Relaxed structures from a DFT study of the etch step (*Ge)2(*GeH)Si(OH) + HF(g) → (*Ge)2SiF(OH) + *GeH2 (HF breaking the Si-Ge dimer bond) on Si0.5Ge0.5(100), with OH on each dimer's Si and H on its Ge, on alternate sides of the row

They can include metastable forms, forms that only their symmetry keeps from distorting, and reference structures, such as a clean host or a free molecule. Many lattices were held, and may come from another functional. Learned potentials proposed many of the starting structures, and made any amorphous part.

A slab (1 F, 28 Ge, 25 H, 4 O and 28 Si atoms), relaxed in r2SCAN+rVV10 with the first 32 atoms held:
86
Lattice="11.0667 0 0 0 11.0667 0 0 0 25" pbc="T T F"
H 3.598 0.842 6.015
H 9.121 0.841 6.005
H 4.704 1.916 6.021
H 10.257 1.954 6.036
H 0.807 3.582 6.037
H 6.372 3.599 6.016
H 1.93 4.685 6.029
H 7.483 4.721 6.046
H 9.133 6.326 6.044
H 3.584 6.371 6
H 4.724 7.489 6.036
H 10.237 7.505 6.044
H 0.831 9.102 6.049
H 6.342 9.119 6.042
H 1.928 10.234 6.016
H 7.467 10.225 6.018
Ge 2.767 0 6.959
Ge 8.3 0 6.959
Si 0 2.767 6.959
Ge 5.533 2.767 6.959
Ge 2.767 5.533 6.959
Si 8.3 5.533 6.959
Si 0 8.3 6.959
Si 5.533 8.3 6.959
Si 1.383 1.383 8.343
Ge 6.917 1.383 8.343
Si 4.15 4.15 8.343
Ge 9.683 4.15 8.343
Si 1.383 6.917 8.343
Si 6.917 6.917 8.343
Ge 4.15 9.683 8.343
Ge 9.683 9.683 8.343
Si 2.724 2.808 9.675
Si 0.054 5.514 9.705
Ge 5.553 5.522 9.726
Ge 2.736 8.282 9.746
Si 8.253 8.305 9.692
Si 5.548 11.05 9.72
Ge 0.009 0.024 9.764
Ge 8.327 2.758 9.792
Ge 4.114 1.387 10.997
Ge 9.665 6.901 10.994
Si 1.369 4.13 11.132
Si 6.958 4.185 11.116
Si 1.373 9.673 11.111
Si 9.722 1.398 11.187
Ge 4.161 6.913 11.181
Ge 6.903 9.671 11.177
Ge 5.539 2.776 12.392
Si 8.32 5.578 12.431
Si 2.769 11.042 12.372
Si 0.037 2.736 12.539
Ge 11.006 8.289 12.451
Ge 8.358 0.026 12.606
Ge 2.747 5.505 12.594
Si 5.508 8.287 12.612
Si 1.449 1.286 13.809
Si 4.085 9.751 13.844
Ge 6.837 1.418 13.948
Ge 9.655 4.17 13.855
Si 6.949 6.869 13.859
Si 9.744 9.659 13.942
Ge 4.213 4.089 13.963
Ge 1.332 6.976 13.961
Si 4.995 0.428 15.117
Ge 3.265 2.155 15.126
Si 6.045 5.091 15.14
Si 0.483 10.63 15.103
Ge 7.768 3.32 15.17
Si 0.042 5.44 15.239
Ge 8.125 8.456 15.221
Ge 2.258 8.902 15.157
H 7.053 9.505 15.561
O 0.984 4.328 16.001
F 10.279 6.209 16.382
H 1.743 4.635 16.508
O 0.021 0.042 16.622
H 2.879 2.424 16.603
H 8.175 2.984 16.628
H 8.611 7.907 16.56
H 2.668 8.562 16.607
O 5.564 5.512 16.673
O 5.288 10.991 16.673
H 0.524 0.765 17.01
H 5.834 0.498 17.219
H 6.195 6.014 17.198

A slab (1 F, 28 Ge, 25 H, 4 O and 28 Si atoms), relaxed in r2SCAN+rVV10 with the first 32 atoms held:
86
Lattice="11.0667 0 0 0 11.0667 0 0 0 25" pbc="T T F"
H 3.598 0.842 6.015
H 9.121 0.841 6.005
H 4.704 1.916 6.021
H 10.257 1.954 6.036
H 0.807 3.582 6.037
H 6.372 3.599 6.016
H 1.93 4.685 6.029
H 7.483 4.721 6.046
H 9.133 6.326 6.044
H 3.584 6.371 6
H 4.724 7.489 6.036
H 10.237 7.505 6.044
H 0.831 9.102 6.049
H 6.342 9.119 6.042
H 1.928 10.234 6.016
H 7.467 10.225 6.018
Ge 2.767 0 6.959
Ge 8.3 0 6.959
Si 0 2.767 6.959
Ge 5.533 2.767 6.959
Ge 2.767 5.533 6.959
Si 8.3 5.533 6.959
Si 0 8.3 6.959
Si 5.533 8.3 6.959
Si 1.383 1.383 8.343
Ge 6.917 1.383 8.343
Si 4.15 4.15 8.343
Ge 9.683 4.15 8.343
Si 1.383 6.917 8.343
Si 6.917 6.917 8.343
Ge 4.15 9.683 8.343
Ge 9.683 9.683 8.343
Si 2.722 2.812 9.674
Si 0.055 5.515 9.706
Ge 5.533 5.53 9.729
Ge 2.753 8.277 9.745
Si 8.258 8.3 9.688
Si 5.545 11.054 9.72
Ge 0.004 0.039 9.767
Ge 8.332 2.74 9.791
Ge 4.111 1.395 10.998
Ge 9.671 6.904 10.995
Si 1.37 4.13 11.138
Si 6.936 4.162 11.073
Si 1.399 9.693 11.075
Si 9.723 1.401 11.228
Ge 4.153 6.912 11.229
Ge 6.904 9.666 11.166
Ge 5.528 2.787 12.396
Si 8.287 5.539 12.363
Ge 11.061 8.314 12.399
Si 2.77 11.052 12.37
Si 0.043 2.767 12.575
Ge 2.719 5.493 12.643
Si 5.532 8.303 12.634
Ge 8.348 11.057 12.624
Si 1.453 1.29 13.821
Si 6.992 6.852 13.83
Si 4.081 9.757 13.842
Ge 6.832 1.414 13.933
Ge 9.661 4.247 13.861
Si 9.769 9.617 13.923
Ge 4.212 4.09 14.005
Ge 1.284 6.973 13.991
Si 5.011 0.414 15.126
Ge 7.813 3.288 15.145
Si 6.123 5.06 15.105
Ge 8.778 7.801 15.123
Ge 2.258 8.894 15.148
Si 0.481 10.615 15.092
Ge 3.266 2.15 15.161
Si 10.502 6.06 15.203
H 8.323 8.183 16.54
O 11.052 0.002 16.608
H 2.824 2.466 16.613
H 8.18 2.966 16.613
H 2.676 8.569 16.601
O 5.38 10.905 16.637
O 5.953 5.471 16.745
O 10.851 5.652 16.758
H 5.36 6.203 16.949
H 0.581 0.565 17.111
H 5.943 0.389 17.19
H 10.066 5.555 17.321
H 7.353 5.536 17.528
F 8.227 5.558 17.924

A slab (1 F, 28 Ge, 25 H, 4 O and 28 Si atoms), relaxed in r2SCAN+rVV10 with the first 32 atoms held:
86
Lattice="11.0667 0 0 0 11.0667 0 0 0 25" pbc="T T F"
H 3.598 0.842 6.015
H 9.121 0.841 6.005
H 4.704 1.916 6.021
H 10.257 1.954 6.036
H 0.807 3.582 6.037
H 6.372 3.599 6.016
H 1.93 4.685 6.029
H 7.483 4.721 6.046
H 9.133 6.326 6.044
H 3.584 6.371 6
H 4.724 7.489 6.036
H 10.237 7.505 6.044
H 0.831 9.102 6.049
H 6.342 9.119 6.042
H 1.928 10.234 6.016
H 7.467 10.225 6.018
Ge 2.767 0 6.959
Ge 8.3 0 6.959
Si 0 2.767 6.959
Ge 5.533 2.767 6.959
Ge 2.767 5.533 6.959
Si 8.3 5.533 6.959
Si 0 8.3 6.959
Si 5.533 8.3 6.959
Si 1.383 1.383 8.343
Ge 6.917 1.383 8.343
Si 4.15 4.15 8.343
Ge 9.683 4.15 8.343
Si 1.383 6.917 8.343
Si 6.917 6.917 8.343
Ge 4.15 9.683 8.343
Ge 9.683 9.683 8.343
Si 2.722 2.81 9.675
Si 0.051 5.516 9.707
Ge 5.537 5.528 9.728
Ge 2.755 8.276 9.745
Si 8.257 8.301 9.689
Si 5.545 11.051 9.72
Ge 0.003 0.04 9.766
Ge 8.333 2.741 9.79
Ge 4.113 1.39 10.998
Ge 9.662 6.902 10.999
Si 1.366 4.13 11.135
Si 6.935 4.158 11.075
Si 1.402 9.697 11.07
Si 9.721 1.4 11.228
Ge 4.161 6.915 11.226
Ge 6.903 9.665 11.168
Ge 5.531 2.778 12.392
Si 8.276 5.538 12.374
Ge 11.062 8.316 12.388
Si 2.771 11.052 12.373
Ge 8.338 -0.001 12.628
Si 0.04 2.764 12.575
Ge 2.727 5.489 12.626
Si 5.534 8.305 12.642
Si 1.453 1.291 13.823
Si 4.082 9.76 13.848
Ge 6.832 1.423 13.949
Ge 9.645 4.231 13.863
Si 6.96 6.828 13.85
Si 9.782 9.636 13.913
Ge 4.214 4.085 13.98
Ge 1.305 6.981 13.965
Si 5.001 0.425 15.13
Ge 8.803 7.781 15.056
Si 0.495 10.611 15.095
Ge 3.26 2.165 15.156
Ge 7.781 3.319 15.164
Si 6.051 5.07 15.161
Si 10.54 6.04 15.164
Ge 2.265 8.888 15.152
H 8.381 8.18 16.517
H 2.821 2.485 16.607
H 8.186 2.979 16.622
H 2.669 8.554 16.604
O 5.365 10.924 16.646
O 11.059 11.052 16.615
O 5.606 5.471 16.7
O 10.939 5.661 16.722
H 0.61 0.506 17.138
H 5.835 0.456 17.233
H 10.201 5.461 17.311
H 6.333 5.651 17.311
H 8.295 6.932 17.395
F 8.2 6.102 17.848

A slab (1 F, 28 Ge, 25 H, 4 O and 28 Si atoms), relaxed in r2SCAN+rVV10 with the first 32 atoms held:
86
Lattice="11.0667 0 0 0 11.0667 0 0 0 25" pbc="T T F"
H 3.598 0.842 6.015
H 9.121 0.841 6.005
H 4.704 1.916 6.021
H 10.257 1.954 6.036
H 0.807 3.582 6.037
H 6.372 3.599 6.016
H 1.93 4.685 6.029
H 7.483 4.721 6.046
H 9.133 6.326 6.044
H 3.584 6.371 6
H 4.724 7.489 6.036
H 10.237 7.505 6.044
H 0.831 9.102 6.049
H 6.342 9.119 6.042
H 1.928 10.234 6.016
H 7.467 10.225 6.018
Ge 2.767 0 6.959
Ge 8.3 0 6.959
Si 0 2.767 6.959
Ge 5.533 2.767 6.959
Ge 2.767 5.533 6.959
Si 8.3 5.533 6.959
Si 0 8.3 6.959
Si 5.533 8.3 6.959
Si 1.383 1.383 8.343
Ge 6.917 1.383 8.343
Si 4.15 4.15 8.343
Ge 9.683 4.15 8.343
Si 1.383 6.917 8.343
Si 6.917 6.917 8.343
Ge 4.15 9.683 8.343
Ge 9.683 9.683 8.343
Si 2.721 2.809 9.675
Si 0.049 5.516 9.706
Ge 5.54 5.527 9.727
Ge 2.757 8.276 9.745
Si 8.255 8.301 9.69
Si 5.546 11.05 9.719
Ge 0.001 0.043 9.765
Ge 8.333 2.741 9.793
Ge 4.113 1.388 10.995
Ge 9.658 6.899 11
Si 1.363 4.129 11.132
Si 6.937 4.16 11.078
Si 1.403 9.7 11.065
Si 9.719 1.399 11.232
Ge 4.168 6.915 11.224
Ge 6.904 9.667 11.172
Ge 5.532 2.774 12.388
Si 8.275 5.54 12.386
Ge 11.056 8.324 12.377
Si 2.77 11.051 12.373
Si 0.038 2.764 12.579
Ge 2.73 5.489 12.613
Si 5.54 8.303 12.648
Ge 8.337 11.065 12.636
Si 1.451 1.29 13.823
Si 4.085 9.761 13.848
Ge 9.633 4.219 13.874
Si 6.963 6.829 13.869
Ge 1.301 6.982 13.938
Si 9.777 9.625 13.917
Ge 6.833 1.43 13.954
Ge 4.21 4.08 13.965
Si 5.002 0.427 15.131
Si 10.55 6.02 15.149
Ge 8.818 7.766 15.081
Ge 2.26 8.886 15.137
Si 0.49 10.609 15.092
Ge 3.26 2.166 15.152
Ge 7.766 3.327 15.186
Si 6.025 5.075 15.167
H 8.427 8.195 16.535
H 2.821 2.494 16.602
H 8.177 2.972 16.635
H 2.655 8.539 16.592
O 5.362 10.926 16.647
O 0 11.044 16.617
O 5.512 5.475 16.677
O 10.875 5.503 16.688
H 0.57 0.587 17.096
H 5.842 0.453 17.232
H 0.395 6.044 17.225
H 6.187 5.797 17.297
H 8.048 7.075 17.544
F 7.682 6.423 18.119

A slab (1 F, 28 Ge, 25 H, 4 O and 28 Si atoms), relaxed in r2SCAN+rVV10 with the first 32 atoms held:
86
Lattice="11.0667 0 0 0 11.0667 0 0 0 25" pbc="T T F"
H 3.598 0.842 6.015
H 9.121 0.841 6.005
H 4.704 1.916 6.021
H 10.257 1.954 6.036
H 0.807 3.582 6.037
H 6.372 3.599 6.016
H 1.93 4.685 6.029
H 7.483 4.721 6.046
H 9.133 6.326 6.044
H 3.584 6.371 6
H 4.724 7.489 6.036
H 10.237 7.505 6.044
H 0.831 9.102 6.049
H 6.342 9.119 6.042
H 1.928 10.234 6.016
H 7.467 10.225 6.018
Ge 2.767 0 6.959
Ge 8.3 0 6.959
Si 0 2.767 6.959
Ge 5.533 2.767 6.959
Ge 2.767 5.533 6.959
Si 8.3 5.533 6.959
Si 0 8.3 6.959
Si 5.533 8.3 6.959
Si 1.383 1.383 8.343
Ge 6.917 1.383 8.343
Si 4.15 4.15 8.343
Ge 9.683 4.15 8.343
Si 1.383 6.917 8.343
Si 6.917 6.917 8.343
Ge 4.15 9.683 8.343
Ge 9.683 9.683 8.343
Si 2.72 2.81 9.674
Si 0.053 5.512 9.705
Ge 5.54 5.527 9.73
Ge 2.754 8.277 9.745
Si 8.257 8.301 9.687
Si 5.543 11.054 9.72
Ge 0.001 0.046 9.767
Ge 8.333 2.741 9.792
Ge 4.111 1.394 10.999
Ge 9.663 6.896 10.991
Si 1.365 4.125 11.137
Si 6.941 4.159 11.081
Si 1.4 9.701 11.067
Si 9.722 1.406 11.236
Ge 4.159 6.912 11.222
Ge 6.908 9.672 11.163
Ge 5.531 2.779 12.395
Si 8.293 5.533 12.381
Ge 11.056 8.316 12.372
Si 2.767 11.056 12.376
Ge 8.341 0.003 12.631
Si 0.036 2.772 12.595
Ge 2.723 5.486 12.62
Si 5.542 8.304 12.624
Si 1.452 1.297 13.844
Si 6.98 6.845 13.829
Si 4.1 9.762 13.829
Ge 9.651 4.241 13.906
Ge 1.283 6.967 13.943
Si 9.76 9.608 13.907
Ge 6.839 1.432 13.953
Ge 4.211 4.086 13.979
Si 0.517 10.556 15.042
Si 5.014 0.418 15.126
Si 6.046 5.107 15.135
Ge 8.773 7.795 15.112
Ge 2.292 8.855 15.106
Ge 3.274 2.16 15.167
Ge 7.765 3.335 15.181
Si 10.514 6.076 15.194
H 8.311 8.17 16.531
H 2.839 2.476 16.621
H 8.153 2.985 16.639
H 2.672 8.554 16.572
O 0.054 10.864 16.65
O 5.377 10.906 16.639
O 5.577 5.564 16.657
O 10.836 5.663 16.758
H 0.604 0.424 17.135
H 6.133 6.205 17.111
H 5.858 0.43 17.226
H 10.985 6.427 17.333
H 10.968 9.425 17.379
F 10.916 8.514 17.675
